Simulation summary

Calculations on the isolated neutral Te–Cs diatomic system (ΔE = E_pair − ΣE_atom, lowest electronic state identified) with scalar-relativistic Hartree-Fock (remark: not checked against measurements) yield a pair potential V(r) at r = 0.35 Å of 10201.4 eV, a pair potential V(r) at r = 0.4 Å of 7150.5 eV, a pair potential V(r) at r = 0.45 Å of 5136.9 eV, a pair potential V(r) at r = 0.5 Å of 3791.5 eV, a pair potential V(r) at r = 0.6 Å of 2119.0 eV and a pair potential V(r) at r = 0.7 Å of 1281.4 eV.
Calculations on SiSiSi adsorbed on Mo(110) with RPBE//rev-vdW-DF2 (remark: the same calculation in rev-vdW-DF2 missed its lab check) yield a formation energy relative to SiH4(g) and H2(g) of -2.60 eV.
Calculations on the complex formed by a Hf-on-In substitution and an In vacancy defect (Hf_In–Vac_In) in InGaZnO4 [P2/m] (Ga and Zn ordered in rows, charge -1, spin 1/2, on the In site with 6 O at a mean 2.19 Å and the In site with 6 O at a mean 2.19 Å, about C1 symmetry, nucleus: In with 6 O at 2.09 to 2.27 Å, 2.23 Å from the atom with the most spin) with DD-PBE0 on HSE06 geometries yield an indium-115 quadrupole coupling constant eQV_zz/h of 159 MHz and a spin-up minus spin-down electron count in the atom's Voronoi cell of -0.005 electrons.
With B2GP-PLYP-D3(BJ)//ωB97X-D3(BJ), we obtain for the gas-phase dissociation ZnCl2(NCMe) → ZnCl(NCMe) + Cl (NCMe: acetonitrile) (remark: not checked against measurements) a bond cleavage energy at 0 K of 4.56 eV.
With HISS, we obtain for a silicon dangling bond with two O back-bonds and one Si back-bond near the SiO2/Si(001) interface (model no. 2) (0.9 Å into the amorphous SiO2 from interface 1, total charge 0, reaction: Si• + HF → Si-F + H) (remark: one path at one site in one model; the released atom ends up bonded, not free; an end point may not be fully relaxed; the path dips below its start; not checked against measurements) a formation energy of the initial state from the neutral dangling bond and gas-phase HF of -0.18 eV.
With transition-state theory on rev-vdW-DF2//r²SCAN+rVV10, we obtain for RuO4 adsorbed on a full inhibitor layer of octylphosphonic acid (bound by OctPO3H2 + OH* → PC8H18O3* + H2O; 4.1 per nm²) on a-SiO2 with a surface OH coverage of 4.1 per nm² (surface cell area 1.45 nm²) (remark: not checked against measurements; one patch of a glass that a learned potential made; the slab has a lower form; with estimated vibrations) an activation energy for molecular desorption from the Arrhenius equation at 250 °C of 0.39 eV, a lg(k_des/s⁻¹), molecular desorption, T = 150 °C of 10.7, a lg(k_des/s⁻¹), molecular desorption, T = 250 °C of 11.6 and a lg(k_des/s⁻¹), molecular desorption, T = 350 °C of 12.2.
With r²SCAN+rVV10, we obtain for the reaction Sr-O + H2O → Sr-OH + H-O of one molecule with one Sr-O bond in amorphous phase of SrTiO3 (one site picked for a low TS, d(Sr–O) = 2.63 Å, CN(attacked Sr) = 7 O, CN(leaving O) = 1 Ti + 3 Sr, angles to the bond at O = 90°, 118°, 145°) (remark: a learned potential made the glass; other bonds change too) a zero-point energy correction to the pre-reaction complex energy (relative to the free gas and the empty glass) of 0.09 eV.
Calculations on the surface reaction Ti(CH3CH(CH3)O)4(ads) → Ti(CH3CH(CH3)O)3(ads) + CH3CH(CH3)O(ads) on Al3Ti(110) with Al termination with optB88-vdW//rev-vdW-DF2 (remark: this method puts whole depositions too far uphill) yield a reaction energy for separately adsorbed reactants and products of 0.25 eV.
Calculations on B on Si's site in Si2N2O [Cmc21] (charge 0, spin 1/2, about C1 symmetry, nucleus: N with 1 B at 1.70 Å and 2 Si at 1.79 to 1.81 Å, with the most spin) with r²SCAN on HSE06 geometries (remark: in a test radical the isotropic part was over 25% off the all-electron value) yield an isotropic hyperfine parameter A_iso of ¹⁴N of 47.1 MHz and a nitrogen-14 anisotropic hyperfine parameter (A∥ − a)/2 of 34.3 MHz.
With r²SCAN+rVV10, we obtain for Ag(100) slab, initially bare, with Cl surface coverage of 9.0 atoms per square nanometre (1.33 nm² supercell) (remark: a rebuilt layer, which a real surface needn't reach) a broken backbonds per supercell of 20.
Calculations on polar orthorhombic Pca2₁ HfO2 with a proton bound to O at the 180° domain wall on (010) (with the tetragonal pattern reversed and the polar layers in register, which is locally Pbca, charge +1, defect at (0.25, 0.75, 0.25) of the non-polar parent's cell, 3-fold O site, one defect per 53 Å² of wall, wall moving with oxygen staying in its cation tetrahedron) with LDA on r²SCAN+rVV10 geometries (remark: not checked against measurements; a lower path may be missing; uncorrected for its images' field, which can attract the wall) yield an energy barrier for the domain wall to step through the defect in the easier direction of 2.358 eV, an activation energy of the single wall step that crosses the defect, taken in the harder direction of 2.394 eV, an overall energy barrier for the domain wall to pass the defect, easier direction of 2.382 eV and an overall activation energy for the domain wall to cross the defect, harder direction of 2.394 eV.
Calculations on the Cu interstitial (Cu_i) in As2Se3 [C2/m] with DD-RSH-CAM (remark: a lower state may be missing; less sure for a partly filled d or f shell; this method missed its lab check) yield a transition level ε(-/+) measured from the VBM of 0.74 eV and a transition level ε(-/+) measured down from the CBM of 0.19 eV.